Simulation summary

At the HSE06 ΔSCF on r2SCAN geometries level, an O atom (of a hydroxyl; neighbours Zn at 2.10 Å (which has 5 O), In at 2.12 Å (6 O), In at 2.25 Å (6 O); H at 0.975 Å; 0.98 Å from the defect) at interstitial H (charge -1; as a hydroxyl; nearest metals Zn at 2.1 Å, Ga at 2.4 Å, In at 2.5 Å, Zn at 2.6 Å and Zn at 2.7 Å) in amorphous form of InGaZnO4 (remark: a learned potential made the glass; metals trap two of the electrons, and in HSE06 such forms are almost never as stable as charge +1; includes a lasting rearrangement of the glass; without the cell's charged background, about 0.2 eV higher per unit of positive charge) shows a XPS chemical shift ΔEb of the O 1s level relative to its mean in the defect-free film of 1.46 eV. According to LAK ΔSCF on r2SCAN geometries, an O atom (bonded to 3 Hf at 2.07 to 2.16 Å; 2.0 Å from the defect's centre; 3.6 Å into the monoclinic HfO2(010) from the electrode's outer plane) at an O vacancy (2.0 Å into the monoclinic HfO2(010) from the electrode's outer plane) in a stack of monoclinic HfO2(010) between TiN(001) electrodes (remark: atoms' shifts narrowly missed their lab check; one small model of the interface; the stack has a lower, rebuilt form) has a ΔEB(O 1s) relative to the same atom in the defect-free system of 0.67 eV. According to HSE06 ΔSCF on r2SCAN geometries, H_i–In_Hf in monoclinic hafnium(IV) oxide [P2_1/c, monoclinic] (charge 0, atom: O with 1 H at 0.98 Å, 2 Hf at 2.16 to 2.25 Å and 1 In at 2.22 Å, 1.0 Å from the defect) (remark: such values missed their lab check) has an O 1s XPS chemical shift vs. the equivalent site in the defect-free crystal of 2.22 eV and a ΔEB(O 1s) relative to the perfect-crystal O site average of 1.96 eV. At the HSE06 ΔSCF on r2SCAN geometries level, an O atom (neighbours Ga at 1.92 Å (which has 5 O), Ga at 2.05 Å (5 O), In at 2.40 Å (7 O), In at 2.44 Å (6 O)) in In-Ga-Zn oxide (amorphous, 2:1:2 metal atomic ratio) (pristine, quenched model 1) (remark: not checked against measurements; a learned potential made the glass) shows a XPS chemical shift ΔEb of the O 1s level relative to its mean in the defect-free film of -0.46 eV.